First-principles data

[r2SCAN meta-GGA] MgVO₃ in Cmcm, substitutional In on the Mg site, substitution level 1/6: total spin magnetic moment of the cell = 7 μB, maximum spin magnetic moment on a single atom = 0.938 μB
[r²SCAN+rVV10] Ni2P2O7 in C2/m, neutral O vacancy (site 3 of 3), 33-atom cell (remark: not the ground state): total spin magnetic moment of the cell = 12 μB, maximum spin magnetic moment on a single atom = 1.745 μB
[rMS-RPBEl] thenardite-type Cd₂SiO₄, neutral antisite Cd on the Si sublattice, periodic cell with 28 atoms: total spin magnetic moment of the cell = 2 μB, maximum spin magnetic moment on a single atom = 0.288 μB
[r2SCAN meta-GGA] kesterite Cu₂ZnGeS₄, substitutional Pt on the Zn site, substitution level 1/5: total spin magnetic moment of the cell = 2 μB, maximum spin magnetic moment on a single atom = 0.622 μB
[r2SCAN meta-GGA] NaZnSeH in R-3m, substitutional Cu on the Zn site, substitution level 1/8: total spin magnetic moment of the cell = 1 μB, maximum spin magnetic moment on a single atom = 0.338 μB
[r²SCAN+rVV10] Ba₃MoO₆ in P2₁/c, substitutional Rb on the Ba site (6-fold site), substitution level 1/12: total spin magnetic moment of the cell = 1 μB, maximum spin magnetic moment on a single atom = 0.381 μB
[WC] Ag₂Cr₂SiS₆ in C2/m, substitutional Br on the S site (3-fold site), substitution level 1/18 (remark: not the ground state): total spin magnetic moment of the cell = 17 μB, maximum spin magnetic moment on a single atom = 2.727 μB
[r2SCAN meta-GGA] Mg3MnN3 in P3, neutral Mn vacancy, 42-atom cell (remark: doubtful: the moment doesn't fit the electron count, so bands are partly filled on this k-mesh): total spin magnetic moment of the cell = 0.665 μB, maximum spin magnetic moment on a single atom = 1.920 μB
[r2SCAN meta-GGA] In2GaP2As in Cm, neutral P vacancy (site 1 of 4), 36-atom cell (remark: doubtful): total spin magnetic moment of the cell = 0.500 μB, maximum spin magnetic moment on a single atom = 0.074 μB
[GGA-PBEsol] Ga7As5Sb2 in Imm2, neutral As vacancy (site 1 of 3), 28-atom cell (remark: doubtful): total spin magnetic moment of the cell = 0.198 μB, maximum spin magnetic moment on a single atom = 0.022 μB
[PBEsol+SOC] AlICl6 in P21, Te substituting for Cl (site 6 of 6), 1 in 24: total spin magnetic moment of the cell = 0.950 μB, maximum spin magnetic moment on a single atom = 0.401 μB, largest single-atom μ_orb (magnitude) = 0.038 μB
[r2SCAN meta-GGA] BeO in F-43m, substitutional Cl on the O site, substitution level 1/27 (remark: doubtful): total spin magnetic moment of the cell = 0.407 μB, maximum spin magnetic moment on a single atom = 0.005 μB
[r2SCAN meta-GGA] Na₄MgSi₂Se₆ in C2, neutral antisite Se on the Na sublattice (site 1 of 4), periodic cell with 26 atoms: total spin magnetic moment of the cell = 1 μB, maximum spin magnetic moment on a single atom = 0.490 μB
[vdW-DF-C09] BaTiO₃ in Amm2, substitutional In on the Ti site, substitution level 1/8 (remark: doubtful): total spin magnetic moment of the cell = 0.004 μB, maximum spin magnetic moment on a single atom = 0.001 μB
[LDA+U] Ruddlesden-Popper Sr2TiO4 in I4/mmm, Y substituting for Sr, 1 in 10 (remark: doubtful): total spin magnetic moment of the cell = 0.111 μB, maximum spin magnetic moment on a single atom = 0.023 μB
[r2SCAN meta-GGA] Cd₃AsI₃ in Pm, substitutional Ge on the As site, substitution level 1/4: total spin magnetic moment of the cell = 1 μB, maximum spin magnetic moment on a single atom = 0.221 μB
[GGA-PBEsol] wolframite-type MgMoO4 in P2/c, Ge substituting for O (next to 1 Mg and 2 Mo), 1 in 16: total spin magnetic moment of the cell = 0.000 μB
[mBEEF] wolframite-type NiMoO₄, substitutional Ca on the Mo site, 12.5% Ca-doped (remark: not the ground state): total spin magnetic moment of the cell = 12 μB, maximum spin magnetic moment on a single atom = 1.616 μB
[mBJ] CsNO₂ in P3₁21, substitutional Ge on the N site, 16.7% Ge-doped: total spin magnetic moment of the cell = 1 μB, maximum spin magnetic moment on a single atom = 0.282 μB
[r²SCAN+rVV10] tetragonal WO3 in P4/ncc, Ni substituting for W, 25% Ni: total spin magnetic moment of the cell = 2 μB, maximum spin magnetic moment on a single atom = 0.958 μB
[r²SCAN+D3(BJ)-ATM] pyrite-type PtN₂, substitutional Ge on the N site, substitution level 1/16 (remark: doubtful: the moment doesn't fit the electron count, so bands are partly filled on this k-mesh): total spin magnetic moment of the cell = 0.719 μB, maximum spin magnetic moment on a single atom = 0.188 μB
[GGA-PBEsol] α-MoO₃ in Pnma, substitutional Ge on the O site (site 1 of 3), 8.33% Ge-doped (remark: doubtful): total spin magnetic moment of the cell = 0.250 μB, maximum spin magnetic moment on a single atom = 0.063 μB
[r2SCAN meta-GGA] BaMnS₂O₈ in R-3, substitutional H on the O site (3-fold site), substitution level 1/32: total spin magnetic moment of the cell = 19 μB, maximum spin magnetic moment on a single atom = 4.451 μB
[GGA-PBEsol] LaGaOSe₂ in Pca2₁, substitutional Ge on the Ga site, substitution level 1/8 (remark: doubtful: the moment doesn't fit the electron count, so bands are partly filled on this k-mesh): total spin magnetic moment of the cell = 0.777 μB, maximum spin magnetic moment on a single atom = 0.123 μB